Simulation summary

Crystal, Symmetry, System, Functional, Remark, Result
gaseous SiH3, -, name: silyl radical, r2SCAN-D4//ωB97X-D3(BJ), not checked against measurements, vertical ionization energy 9.08 eV; vertical electron affinity 0.80 eV; anion vertical detachment energy 1.72 eV
RhAl, Pm-3m, "free-standing 1.89 nm thick (110) film, 9 atomic layers", r2SCAN meta-GGA, -, relaxed interlayer spacing (layers 1 and 2 from the top) 2.109 Å; relaxed interlayer spacing (layers 2 and 3 from the top) 2.102 Å; relaxed interlayer spacing (layers 3 and 4 from the top) 2.105 Å
free-standing rutile (P42/mnm) TiO2(110) slab with 4 cation layers, -, 1 adsorbed NH3 per face in a 2×1 cell (38 Å²), one-shot HSE06 on r2SCAN+rVV10 orbitals and geometries, not checked against measurements; sensitive to the arrangement of H; one-shot gaps come out too wide in this compound; the k-mesh can miss a band edge, electron affinity (mean of both faces) 2.45 eV; calculated band gap (counting any surface states) 4.1 eV
amorphous InGaZnO4 generated with a cooling rate of 270 K/ps, -, "In atom (neighbours O at 2.05, 2.14, 2.17, 2.22 and 2.27 Å; nearest metal In at 3.22 Å; 4.26 Å from the defect) at an O vacancy (charge +1; the missing O was bonded to 3 In and 1 Ga; nearest metals In at 1.5 Å, In at 2.1 Å, In at 2.4 Å, Ga at 2.8 Å and In at 3.6 Å)", LAK on r2SCAN geometries, not checked against measurements; a learned potential made the glass; the isotropic part lacks core polarization; this form is never the stable one in HSE06, isotropic ¹¹⁵In hyperfine coupling 131 MHz; principal ¹¹⁵In hyperfine value (smallest in size) 127 MHz; principal ¹¹⁵In hyperfine value (middle in size) 128 MHz; principal ¹¹⁵In hyperfine value (largest in size) 139 MHz
layer of (001)-oriented m-HfO2 with an amorphous SiO2 underlayer, -, Si atom (bonded to 4 O at 1.60 to 1.65 Å; 3.5 Å from the defect's centre; 4.3 Å into the amorphous SiO2 from the interface) at interstitial H (charge +1; 6.7 Å into the amorphous SiO2 from the interface) in a stack, PBEsol ΔSCF on HSE06 geometries, atoms' shifts narrowly missed their lab check; one small model of the interface; the frozen core made Si's shifts 12% too large in test molecules, core-level Si 2p binding-energy shift (relative to the mean line inside the amorphous SiO2 without the defect) 0.76 eV; initial-state part of the Si 2p shift (relative to the mean line inside the amorphous SiO2 without the defect) 0.87 eV; final-state (screening) part of the Si 2p shift (relative to the mean line inside the amorphous SiO2 without the defect) -0.11 eV
"Ge–Ge bond-breaking reaction between OH⁻ and GeH(GeH3)(SiH3)-GeH3, a cluster model for SiGe, in water", -, "3 additional explicit water molecules, 1 M etchant, direct pathway without adduct formation", ωB97M-V/C-PCM//B3LYP-D4, this method missed its lab check; the change with temperature is unreliable; ωB97M-V's barriers for Ge and SiGe are far above those from measured etch rates, "log10 of the Eyring rate per bond in s⁻¹ (80 °C, 1 mol/L of etchant) -4.4"
polar orthorhombic (Pca21) HfO2 with Sr on 3.12% of the cation sites and compensating vacancies on 1.56% of the O sites, -, "(111) film with εxx = εyy = 0% in the film plane, one Hf31SrO63 SQS supercell, homogeneous reversal, former spacer layers carrying the polarization afterwards and former polar layers acting as spacers", r2SCAN+rVV10, not checked against measurements, "energy of the reversed state relative to the start, with the dopants left in place 22.4 meV per formula unit; spontaneous polarization (half the charge switched along c) 50.0 μC/cm²; spontaneous polarization (normal to the film) 29.1 μC/cm²"
gas-phase ion-pair formation e⁻ + Ga(C5Me5)Me2 → Ga(C5Me5)Me⁺ + CH3⁻ + e⁻, -, -, ωB97M-V//ωB97X-D3(BJ), not checked against measurements, thermochemical threshold energy at 0 K 7.80 eV
clean tungsten (110) surface, -, "reaction Hf(OtBu)4 → C16H35HfO4* + H* (by C-H scission; Hf(OtBu)4 = tetrakis(tert-butoxo)hafnium) at a full inhibitor layer of trimethoxy(propyl)silane (bound by Si(nPr)(OMe)3 → SiC5H13O2* + CH2O* + ½ H2; 2.0 per nm²), A = 1.48 nm², P = 10 Pa", transition-state theory on rev-vdW-DF2//r2SCAN+rVV10, "not checked against measurements; an unconfirmed saddle; assumes that the H is carried off; the inhibitors move aside, over an unknown barrier; with estimated vibrations", "log10 of the net rate per site in s⁻¹, ignoring competing reactions (150 °C) -19.3; log10 of the net rate per site in s⁻¹, ignoring competing reactions (250 °C) -17.0; log10 of the net rate per site in s⁻¹, ignoring competing reactions (350 °C) -15.5"
elementary step CH3CH2C(O)CHCHCHCH* + O* → CH3CHC(O)CHCHCHCH* + OH* on Ni(111), -, -, RPBE//rev-vdW-DF2, "not checked against measurements; close to its periodic image, so may depend on the cell's size", reaction energy (each species adsorbed separately) 0.22 eV
the aqueous equilibrium [Zr(OH)4(H2O)2] + NCS⁻ + H⁺ ⇌ [Zr(NCS)(OH)3(H2O)2] + H2O, -, "ligand, in any protonation state: thiocyanate", DLPNO-CCSD(T)/CBS//B3LYP-D4 plus ωB97M-V/SMD solvation with no outer waters and a literature proton hydration energy, "not checked against measurements, and ωB97M-V/SMD's mean absolute error on binding constants is 8.1 log units", log10 of the equilibrium constant at 25 °C 9.4
O2 molecule at an interstitial site in amorphous InGaZnO with an In:Ga:Zn ratio of 1:3:2, -, "at a site beside a void where it rests at charge 0 as a triplet O2 molecule, with O bonded to In at 2.39 Å, and O bonded to Zn at 2.41 Å", r2SCAN meta-GGA, "a learned potential made the glass; not checked against measurements, and a related check on crystals missed; one site in one model", effective correlation energy U 0.18 eV